Q: What does PBE give for orthorhombic Pt2Rh [Pnma]?
A: The formation energy is 0.0 eV atom⁻¹.

Task: estimate the r²SCAN result for tetragonal RhYGe3 [I4mm].
Answer: formation energy -0.7 eV atom⁻¹

Q: What does r²SCAN give for cubic IrAsTe [P213]?
A: The bulk modulus B is 152 GPa.

Task: estimate the HSE06 result for rhombohedral Mo2BaK2O8 [R-3m].
Answer: theoretical smallest valence-to-conduction band separation at the same k-point 6.13 eV

Q: What does r²SCAN give for monoclinic RhMgLiCl6 [P2/c]?
A: The formation energy is -1.6 eV atom⁻¹.

Q: What does r²SCAN give for hexagonal InScLi2 [P63/mmc]?
A: The volumetric mass density is 3.99 g/cm3, the energy above the convex hull of competing phases is 71 meV atom⁻¹, the cohesive energy (E_coh) is 2.66 eV atom⁻¹ and the D(E_F) is 0.19 per eV per atom.

Q: What does r²SCAN give for RbCaRh4P4 [P4/mmm]?
A: The cell volume per atom is 18 Å3/atom.

Task: estimate the HSE06 result for orthorhombic HfBaSe3 [Pnma].
Answer: theoretical electronic band gap 1.1 eV

Q: What does r²SCAN give for Y2Ni2Pb [P4/mbm]?
A: The volumetric mass density is 8.21 g/cm3, the energy above the convex hull of competing phases is 64 meV atom⁻¹, the cohesive energy (E_coh) is 4.55 eV atom⁻¹ and the D(E_F) is 0.57 per eV per atom.

Q: What does r²SCAN give for CoGeO3(OH) [Pm] (no spin)?
A: The G is 145 GPa and the Young's modulus is 352 GPa.

Task: estimate the r²SCAN result for hexagonal Ni4CeB [P6/mmm].
Answer: volumetric mass density 8.64 g/cm3, cohesive energy (E_coh) 5.22 eV atom⁻¹ and D(E_F) 0.79 per eV per atom

Task: estimate the r²SCAN+U+rVV10 result for monoclinic Mn4AsBr5 [C2].
Answer: cell volume per atom 26 Å3/atom

Q: What does r²SCAN, harmonic give for tetragonal Ag2K5Se2Cl3 [I4/mmm]?
A: The min. optical phonon freq. at Γ (DFT-r2SCAN, neg. if imag.) is 25 cm^-1, the highest q = 0 phonon frequency from the analytic part of the r2SCAN dynamical matrix is 193 cm^-1, the lowest wavenumber of the cell-doubling phonons calculated with r2SCAN (negative if imaginary) is 11 cm^-1, the max. imag. phonon freq. (r2SCAN, listed as negative, 0 if none) is 0 cm^-1, the highest lattice vibrational frequency from the r2SCAN meta-GGA is 211 cm^-1 and the ⟨ω_ph⟩ (r2SCAN) is 106 cm^-1.

Q: What does r²SCAN give for cubic Rh3EuC [Pm-3m]?
A: The bulk modulus B is 193 GPa.

Task: estimate the PBE result for orthorhombic SnPb2F6 [Imm2].
Answer: cell volume per atom 18 Å3/atom

Task: estimate the r²SCAN result for rock-salt ScN (spin-unpolarized).
Answer: volumetric mass density 4.30 g/cm3 and cohesive energy (E_coh) 6.59 eV atom⁻¹
Measurements on ScN (B1, Fm-3m) find a density of 4.21 g/cm³. Measurements on ScN (rock-salt, Fm-3m) find a cohesive energy of 6.7 eV per atom.